First-principles data

compound & symmetry & case & experimental value & functional & result \\
\hline
SnHfO4 & Pmn21, no. 31 & - & - & GGA-PBE & unit-cell parameter a 3.230 angstrom; length of lattice vector b 9.696 angstrom; unit-cell parameter c 4.852 angstrom \\
ZrO2 (zirconia) & P42/nmc, no. 137 & (100) facet, 7.2 Å film & ZrO2 (phase not stated): electron affinity 2.07 eV & LDA & electron affinity 2.81 eV \\
ordered FeGe0.5Si0.5 & P21, no. 4 & (001) facet, 13.8 Å film & - & GGA-PBE & net magnetization 0.69 μB/atom \\
ZnIn2S4 (zinc indium sulfide) & Fd-3m, no. 227 & Va_In× defect, 28-atom cell & - & LDA & largest on-site spin moment 0.094 μ_B \\